Task: estimate the LDA result for SnO (F-43m) (remark: doubtful: it includes the strain energy of another functional's geometry).
Answer: E − E(Cmc21) 388.1 meV atom⁻¹

Task: estimate the GFN1-xTB (tight binding) result for GeSi₃C₃Sn (Pmm2, no. 25) (-1.5% uniaxial strain along [100]).
Answer: atomic volume 13.7 Å³ per atom

Q: What does GFN1-xTB (tight binding) give for zinc-blende aluminum monophosphide (+1.5% uniaxial strain along [001])?
A: The atomic volume is 21.6 Å³ per atom.

Q: What does r2SCAN give for InAu7O4 (C2/m)?
A: The theoretical energy band gap is 0.67 eV.